DFT results

## dissociative electron attachment to gas-phase GeH3I yielding GeH3⁻ + I
r2SCAN-D4//ωB97X-D3(BJ) results
remark: not checked against measurements
thermochemical threshold energy at 0 K: 1.21 eV

## gas-phase dissociative ionization e⁻ + AuMe(CNMe) → Au(CNMe)⁺ + CH3 + 2 e⁻, CNMe: methyl isocyanide
B2GP-PLYP-D3(BJ)//ωB97X-D3(BJ) results
remark: not checked against measurements
thermochemical threshold energy at 0 K: 9.82 eV

## electron-impact production of F⁺ from gaseous NiF with neutral Ni and 2 free electrons in the final state
ωB97M-V//ωB97X-D3(BJ) results
remark: not checked against measurements
thermochemical threshold energy at 0 K: 21.92 eV

## gas-phase ion-pair formation e⁻ + MoCpH → MoH⁺ + Cp⁻ + e⁻
CCSD(T)//ωB97X-D3(BJ) results
remark: not checked against measurements; some of this molecule's thresholds have a large triples correction; a ground state's spin is unsure
thermochemical threshold energy at 0 K: 9.08 eV

## InH3⁻ + C2H4 channel of dissociative attachment to InH3(C2H4) in the gas phase
ωB97M-V//ωB97X-D3(BJ) results
remark: not checked against measurements
thermochemical threshold energy at 0 K: -0.18 eV

## gas-phase dissociative electron attachment e⁻ + GaH2Et → GaH2 + C2H5⁻
B2GP-PLYP-D3(BJ)//ωB97X-D3(BJ) results
remark: not checked against measurements
thermochemical threshold energy at 0 K: 3.33 eV

## gas-phase dissociative electron attachment e⁻ + HfF(NMe2) → Hf(NMe2) + F⁻
PBE0-D3(BJ)//ωB97X-D3(BJ) results
remark: not checked against measurements
thermochemical threshold energy at 0 K: 3.47 eV

## gas-phase ion-pair formation e⁻ + MoEtCl4 → MoCl4⁻ + C2H5⁺ + e⁻
B2GP-PLYP-D3(BJ)//ωB97X-D3(BJ) results
remark: not checked against measurements
thermochemical threshold energy at 0 K: 6.49 eV

## gas-phase dissociative electron attachment e⁻ + BMe2(NCO) → BMe2 + NCO⁻
ωB97M-V//ωB97X-D3(BJ) results
remark: not checked against measurements
thermochemical threshold energy at 0 K: 2.41 eV

## appearance of Cl⁺ from gaseous GaCl(AsH3) under electron impact (co-products: Ga(AsH3) + 2 e⁻)
PBE0-D3(BJ)//ωB97X-D3(BJ) results
remark: not checked against measurements
thermochemical threshold energy at 0 K: 17.60 eV

## gas-phase ion-pair formation e⁻ + InCl3(PMe3) → InCl3⁻ + PMe3⁺ + e⁻
B2GP-PLYP-D3(BJ)//ωB97X-D3(BJ) results
remark: not checked against measurements
thermochemical threshold energy at 0 K: 6.88 eV

## dissociative electron attachment to gas-phase B(CF3)Cl2 forming CF3⁻ and BCl2
ωB97M-V//ωB97X-D3(BJ) results
remark: not checked against measurements
thermochemical threshold energy at 0 K: 2.58 eV

## Br⁻ production by DEA to gas-phase IrBr4 with IrBr3 as the neutral fragment
PBE0-D3(BJ)//ωB97X-D3(BJ) results
remark: not checked against measurements; a ground state's spin is unsure
thermochemical threshold energy at 0 K: -1.33 eV

## gas-phase dissociative ionization e⁻ + Rh(C5Me5) → Rh⁺ + C5Me5 + 2 e⁻
r2SCAN-D4//ωB97X-D3(BJ) results
remark: not checked against measurements; an atom's spin-orbit lowering may be too small
thermochemical threshold energy at 0 K: 10.61 eV

## the gas-phase dissociative electron attachment e⁻ + WCl2(NH2) → WCl(NH2)⁻ + Cl
B2GP-PLYP-D3(BJ)//ωB97X-D3(BJ) results
remark: not checked against measurements
thermochemical threshold energy at 0 K: 3.38 eV

## gas-phase dissociative electron attachment e⁻ + Sb2 → Sb⁻ + Sb, parent molecule: diantimony
ωB97M-V//ωB97X-D3(BJ) results
remark: not checked against measurements
thermochemical threshold energy at 0 K: 1.45 eV

## dissociative electron attachment to gas-phase SiHCl2Br yielding SiHClBr⁻ + Cl
r2SCAN-D4//ωB97X-D3(BJ) results
remark: not checked against measurements
thermochemical threshold energy at 0 K: 2.30 eV

## gas-phase dissociative electron attachment e⁻ + SnH2Et → SnH2⁻ + C2H5
ωB97M-V//ωB97X-D3(BJ) results
remark: not checked against measurements
thermochemical threshold energy at 0 K: 0.41 eV

## the gas-phase ion-pair formation e⁻ + ZnMe(SMe) → ZnMe⁺ + SMe⁻ + e⁻
ωB97M-V//ωB97X-D3(BJ) results
remark: not checked against measurements
thermochemical threshold energy at 0 K: 8.84 eV

## the gas-phase dissociative ionization e⁻ + Ta(iPr)F4 → TaF4 + iPr⁺ + 2 e⁻
B2GP-PLYP-D3(BJ)//ωB97X-D3(BJ) results
remark: not checked against measurements
thermochemical threshold energy at 0 K: 10.12 eV

## gas-phase dissociative electron attachment e⁻ + PEt3 → PEt2⁻ + C2H5
B2GP-PLYP-D3(BJ)//ωB97X-D3(BJ) results
remark: not checked against measurements
thermochemical threshold energy at 0 K: 2.23 eV

## appearance of H⁺ from gaseous GaHI under electron impact (co-products: GaI + 2 e⁻)
r2SCAN-D4//ωB97X-D3(BJ) results
remark: not checked against measurements
thermochemical threshold energy at 0 K: 14.82 eV

## gas-phase dissociative electron attachment e⁻ + InMe2(dmae) → InMe(dmae) + CH3⁻, dmae: 2-dimethylaminoethoxo
PBE0-D3(BJ)//ωB97X-D3(BJ) results
remark: not checked against measurements
thermochemical threshold energy at 0 K: 2.73 eV

## gas-phase ion-pair formation e⁻ + ZrCl(OMe) → ZrCl⁺ + OCH3⁻ + e⁻
r2SCAN-D4//ωB97X-D3(BJ) results
remark: not checked against measurements; a ground state's spin is unsure
thermochemical threshold energy at 0 K: 10.27 eV